Q: What does r2SCAN meta-GGA give for YPtAs in P6_3/mmc?
A: The compression modulus is 122 GPa.

Q: What does r2SCAN meta-GGA give for MnNiSi in Pnma?
A: The compression modulus is 157 GPa.

Q: What does r2SCAN meta-GGA give for PdAg2 in P-3m1?
A: The compression modulus is 128 GPa.

Q: What does r2SCAN meta-GGA give for Ba2HfO4 in I4/mmm?
A: The compression modulus is 120 GPa.

Q: What does r2SCAN+U give for Ba3FeSbO7 in I4mm?
A: The compression modulus is 102 GPa.

Task: estimate the r2SCAN meta-GGA result for K2TiS3 in C2/c.
Answer: compression modulus 29 GPa

Task: estimate the r2SCAN+U result for strontium cobalt vanadate in I4_1cd.
Answer: compression modulus 94 GPa

Task: estimate the r2SCAN meta-GGA result for Cr3Si-type Mo3Pt.
Answer: compression modulus 282 GPa

Q: What does r2SCAN meta-GGA give for CdGaSbS in R3m?
A: The compression modulus is 55 GPa.

Task: estimate the r2SCAN meta-GGA result for LiCo(PO4)(OH) in P-1.
Answer: compression modulus 118 GPa

Task: estimate the r2SCAN meta-GGA result for ThCoGa4 in Cmcm.
Answer: compression modulus 109 GPa

Task: estimate the r2SCAN meta-GGA result for Mn4N3 in I4/mmm.
Answer: compression modulus 140 GPa